Al3ZnIn2 (space group P4/mmm) by DFT-r2SCAN => directionally averaged bare plasma frequency 11.22 eV, intraband plasma frequency ω_p (E ∥ ab) 11.39 eV, ħω_p,c 10.88 eV, orientation-averaged ρλ product 6.210 10⁻¹⁶ Ω m², product of resistivity and electron mean free path in the ab plane 6.025 10⁻¹⁶ Ω m², bulk resistivity × MFP, c direction 6.618 10⁻¹⁶ Ω m²
CaLuZn4 (space group F-43m) by DFT-PBEsol => directionally averaged bare plasma frequency 4.896 eV, orientation-averaged ρλ product 13.44 10⁻¹⁶ Ω m², ν_H 0.231, polycrystalline longitudinal sound velocity 4.214 km s⁻¹, aggregate shear-wave velocity V_S 2.493 km s⁻¹, Debye temperature (elastic) 313.1 K
SrIn2 (space group P4/nmm) by DFT-PBEsol (remark: doubtful) => directionally averaged bare plasma frequency 3.408 eV, intraband plasma frequency ω_p (E ∥ ab) 4.061 eV, ħω_p,c 1.361 eV, orientation-averaged ρλ product 28.88 10⁻¹⁶ Ω m²
Ni3CuAl2 (space group P4/mmm) by DFT-PBEsol => directionally averaged bare plasma frequency 5.697 eV, intraband plasma frequency ω_p (E ∥ ab) 6.213 eV, ħω_p,c 4.489 eV, orientation-averaged ρλ product 8.272 10⁻¹⁶ Ω m², product of resistivity and electron mean free path in the ab plane 7.485 10⁻¹⁶ Ω m², bulk resistivity × MFP, c direction 10.48 10⁻¹⁶ Ω m²
Sr4ZnAl (space group P4/mmm) by DFT-r2SCAN => directionally averaged bare plasma frequency 3.209 eV, intraband plasma frequency ω_p (E ∥ ab) 3.270 eV, ħω_p,c 3.083 eV, orientation-averaged ρλ product 23.27 10⁻¹⁶ Ω m², product of resistivity and electron mean free path in the ab plane 22.03 10⁻¹⁶ Ω m², bulk resistivity × MFP, c direction 26.21 10⁻¹⁶ Ω m²
KGeO3 (space group P4mm), on the lattice of KSnO3 by DFT-r2SCAN => directionally averaged bare plasma frequency 1.715 eV, intraband plasma frequency ω_p (E ∥ ab) 2.091 eV, ħω_p,c 0.282 eV, orientation-averaged ρλ product 25.27 10⁻¹⁶ Ω m², product of resistivity and electron mean free path in the ab plane 17.11 10⁻¹⁶ Ω m², bulk resistivity × MFP, c direction 540.9 10⁻¹⁶ Ω m²
Au2Pd2In (space group C2/m), at the lattice parameters of Au2Cu2In by DFT-r2SCAN (remark: doubtful) => directionally averaged bare plasma frequency 7.791 eV
Y2Pt2Ni (space group Immm) by DFT-r2SCAN => directionally averaged bare plasma frequency 3.777 eV, orientation-averaged ρλ product 12.61 10⁻¹⁶ Ω m²
ZrCuSi (space group P-6m2) by DFT-r2SCAN (remark: doubtful: two programs disagree under PBEsol) => directionally averaged bare plasma frequency 4.681 eV, intraband plasma frequency ω_p (E ∥ ab) 4.835 eV
BaSn2 (space group P63/mmc) by DFT-r2SCAN (remark: doubtful) => directionally averaged bare plasma frequency 1.732 eV, ħω_p,c 1.481 eV
ZrMoZn4 (space group F-43m) by DFT-PBEsol => directionally averaged bare plasma frequency 2.285 eV, orientation-averaged ρλ product 28.94 10⁻¹⁶ Ω m², ν_H 0.256, polycrystalline longitudinal sound velocity 5.634 km s⁻¹, aggregate shear-wave velocity V_S 3.228 km s⁻¹, Debye temperature (elastic) 436.4 K
Y3AlN (space group Pm-3m) by DFT-PBEsol => directionally averaged bare plasma frequency 3.222 eV, orientation-averaged ρλ product 22.16 10⁻¹⁶ Ω m², ν_H 0.200, polycrystalline longitudinal sound velocity 6.268 km s⁻¹, aggregate shear-wave velocity V_S 3.838 km s⁻¹, Debye temperature (elastic) 456.5 K